Simulation summary

According to r²SCAN+rVV10, a 6-atom Pd cluster on monolayer MoTe2 (lowest heaped or upright form) has a minimum Pd-Pd interatomic distance in the cluster of 2.58 Å, a shortest adsorbate–Te(surface) distance of 2.53 Å, a net Bader charge of the cluster of -0.90 e, a total Hirshfeld spin moment of the cluster of 0.0 μ_B and an E<sub>adh</sub>, frozen free-cluster reference (positive = bound) of 7.56 eV. According to r²SCAN+rVV10, the Pd_3 cluster on a 1T-HfS<sub>2</sub> monolayer (lowest in energy among the flat-lying isomers) has a minimum Pd-Pd interatomic distance in the cluster of 2.74 Å, a shortest adsorbate–S(surface) distance of 2.34 Å, a net Bader charge of the cluster of 0.02 e, a total Hirshfeld spin moment of the cluster of 0.0 μ_B and an E<sub>adh</sub>, frozen free-cluster reference (positive = bound) of 7.53 eV. At the r²SCAN+rVV10 level, a 4-atom Pd cluster on hydroxylated monoclinic HfO<sub>2</sub>(-111), with 2.3 terminal OH and 2.3 bridging OH per nm² (lowest in energy among the flat-lying isomers) shows a minimum Pd-Pd interatomic distance in the cluster of 2.56 Å, a shortest adsorbate–O(surface) distance of 2.14 Å, a net Bader charge of the cluster of 0.04 e, a total Hirshfeld spin moment of the cluster of 0.1 μ_B and an E<sub>adh</sub>, frozen free-cluster reference (positive = bound) of 4.21 eV.